First-principles data

ScZnGe in Pnma | r²SCAN | absorptive part ε2 of the interband dielectric function averaged from 800 to 2500 nm 26
Sc2Pt3Cu4 in C2/m | r²SCAN | absorptive part ε2 of the interband dielectric function averaged from 800 to 2500 nm 33
La₂Rh₅P₂ in P4/mmm | r²SCAN | absorptive part ε2 of the interband dielectric function averaged from 800 to 2500 nm 39
HfTi5 in Immm | r²SCAN | absorptive part ε2 of the interband dielectric function averaged from 800 to 2500 nm 44
CrZnAl2 in I-4m2 | r²SCAN | absorptive part ε2 of the interband dielectric function averaged from 800 to 2500 nm 34
Ru₂NbSn in I4/mmm | r²SCAN | absorptive part ε2 of the interband dielectric function averaged from 800 to 2500 nm 9.9
La₃Ni₄P₄ in Immm | r²SCAN | absorptive part ε2 of the interband dielectric function averaged from 800 to 2500 nm 27
ScPtZn₄ in P6/mmm | r²SCAN | absorptive part ε2 of the interband dielectric function averaged from 800 to 2500 nm 43
SrTi₂Pt₂ in I4/mmm | r²SCAN | absorptive part ε2 of the interband dielectric function averaged from 800 to 2500 nm 27
Sc3PtGe3 in C2/m | r²SCAN | absorptive part ε2 of the interband dielectric function averaged from 800 to 2500 nm 31
Y₈Si₁₁ in Imm2 | r²SCAN | absorptive part ε2 of the interband dielectric function averaged from 800 to 2500 nm 31
MgZr4InN2 in P-6m2 | r²SCAN | absorptive part ε2 of the interband dielectric function averaged from 800 to 2500 nm 35